Calculated properties

[r2SCAN] Sc6MgIr5 (Immm, no. 71), (0 1 5) surface plane: surface energy σ = 1.62 J/m2
[r2SCAN+rVV10] RbSr2BiO5 (Immm, no. 71), (0 1 1) surface plane: surface energy σ = 0.80 J/m2
[r2SCAN] CaYAlO4 (I4mm), (110) surface: surface energy σ = 1.48 J/m2
[r2SCAN] LaPtSi2 (Cmcm), (131) surface: surface energy σ = 1.26 J/m2
[r2SCAN] Sr2Pt8P (Amm2, no. 38), (1 3 1) surface plane: surface energy σ = 1.43 J/m2
[r2SCAN] Nb5Bi (Cmmm, no. 65), (1 1 0) surface plane: surface energy σ = 1.70 J/m2
[r2SCAN] Pd2Zn (Pnma, no. 62), (0 1 0) surface plane: surface energy σ = 1.52 J/m2
[r2SCAN+U] BaCaCrF7 (P2_1/c, no. 14), (1 1 -1) surface plane: surface energy σ = 0.53 J/m2
[r2SCAN] CaCuGa4 (Cmcm, no. 63), (1 0 0) surface plane: surface energy σ = 0.84 J/m2
[r2SCAN] Mn2Pd5Cu (Cmmm), (110) surface: surface energy σ = 1.73 J/m2
[r2SCAN] Cu2HgGeTeS3 (Cm, no. 8), (0 1 0) surface plane: surface energy σ = 0.40 J/m2
[r2SCAN] Nb2SiC (P6_3/mmc, no. 194), (10-11) surface plane: surface energy σ = 2.28 J/m2
[r2SCAN] K3PS4 (Pnma, no. 62), (0 0 1) surface plane: surface energy σ = 0.25 J/m2
[r2SCAN] MgIrBr6 (C2, no. 5), (1 0 1) surface plane: surface energy σ = 0.14 J/m2
[r2SCAN] Mg3Ag2Ga9 (Immm, no. 71), (1 0 1) surface plane: surface energy σ = 0.73 J/m2
[r2SCAN] TlLaSe2 (R-3m, no. 166), (0001) surface plane: surface energy σ = 0.18 J/m2